r2SCAN predicts that PdGe on top of InAlP2(110) has an interfacial energy σ of 0.872 J m-2. r2SCAN gives TaSi2 on top of Ga2AsSb(001) an interfacial energy σ of 1.54 J m-2. r2SCAN predicts that SrGe on Si(110) has an interfacial energy σ of 0.636 J m-2. r2SCAN predicts that Cu on top of AlGaAs2(110) has an interfacial energy σ of 1.13 J m-2. r2SCAN predicts that Ca on CdTe(001) has an interfacial energy σ of -3.44 J m-2. r2SCAN gives LaGe on Si(110) an interfacial energy σ of 0.406 J m-2. r2SCAN gives Be on top of AlAs(001) an interfacial energy σ of 1.67 J m-2. r2SCAN gives CoSi on top of Ge(111) an interfacial energy σ of 1.55 J m-2.